Simulation summary

LDA gives Sc5Sb (scandium antimonide) [No. 65] a calculated bandgap energy of 0.00 eV.
revTPSS gives intermetallic PtCu3Al6 [No. 156] a calculated bandgap energy of 0.00 eV.